r²SCAN+rVV10 run on isolated Co adatom on the clean, W-terminated WC(0001) surface (remark: this method missed its lab check on metal adatoms) finished: adatom adsorption energy E_ads (gas-phase atom as zero, negative if bound) = -4.437 eV
RPBE run on isolated W adatom on Rh(111) under 3% biaxial tensile strain (remark: the same calculation in r2SCAN+rVV10 missed its lab check on metal adatoms) finished: adatom adsorption energy E_ads (gas-phase atom as zero, negative if bound) = -6.241 eV
RPBE run on isolated Mg adatom on Nb(110) (remark: the same calculation in r2SCAN+rVV10 missed its lab check on metal adatoms) finished: adatom adsorption energy E_ads (gas-phase atom as zero, negative if bound) = -1.453 eV
rev-vdW-DF2 run on Au adatom on monolayer MoS2, biaxial tensile strain ε = 3%, single-adatom limit (remark: the same calculation in r2SCAN+rVV10 missed its lab check on metal adatoms) finished: adatom adsorption energy E_ads (gas-phase atom as zero, negative if bound) = -0.931 eV